[r²SCAN] in-plane Zr diffusion at the Cu(111)/TiN(111) coincidence interface (N-terminated TiN), domain-matched at 4:3 surface unit cells, 30° twist, TiN carrying strains of -2.4% and -2.4% (remark: this method missed its lab check; an idealized interface; may depend on the cell's width): energy of the Zr interstitial/interstitialcy relative to the lowest-energy Zr configuration there = 2.88 eV